Computed values

Crystal	Symmetry	System	Theory	Remark	Result
Ba8ZnGa2	P-1, #2	neutral Ga vacancy, supercell size: 33 atoms	DFT (PBEsol)	-	density of states within about 0.4 eV of the Fermi level 1.091 states/eV per atom
YBiO2I2	P4mm, #99	sheet, 1-layer	rVV10	-	calculated smallest direct gap 2.264 eV
Ca3Ir2Si4	C2/m, #12	Ta-for-Ca substitution (8-fold site), 1/9 substitution	DFT (r2SCAN)	-	substitution energy 2.0 eV
Fe2Pt3Ni3	Pmmm, #47	neutral H interstitial, supercell size: 32 atoms	DFT (r2SCAN)	-	largest shift of a host atom 0.098 Å
ZrSnS2Se2	P3m1, #156	Sb-for-S substitution (next to 3 Zr), 1/8 substitution	DFT (r2SCAN)	doubtful: it includes the strain energy of another functional's geometry	substitution energy 3.2 eV
RbLiTe	P4/nmm, #129	-	DFT (LDA)	-	electron effective mass 0.22 electron masses
Ta2Mo3Fe	R-3m, #166	-	SevenNet-0 (machine-learned potential)	-	shear modulus (Hill average) 34.25 GPa; Young's modulus (Hill average) 97.17 GPa; elastic constant C11 256.2 GPa; elastic constant C12 187.6 GPa; elastic constant C13 168.1 GPa; elastic constant C33 233.9 GPa
WRh3	P63/mmc, #194	Cu-for-W substitution, 1/6 substitution	DFT (r2SCAN)	-	substitution energy 1.2 eV
Mg3ZnSi4N8	C2	-	GW (G₀W₀@r²SCAN)	-	calculated band gap 4.8 eV
SrPt2Zn4	P42/mnm, #136	(001) facet, 10.3 Å thick film	hybrid DFT (HSE06)	doubtful: it includes the strain energy of another functional's geometry	surface energy 1.1 J/m²
Ag4Cu	-	(0001) film, roughly 11 Å in thickness, a {111} face of the cubic parent, outermost silver substituted with palladium	DFT (PBEsol)	-	density of states within about 0.2 eV of the Fermi level 0.493 states/eV per atom
Cu2Sn2AsP2Sb	C2	-	DFT (r2SCAN)	-	calculated band gap 0.0 eV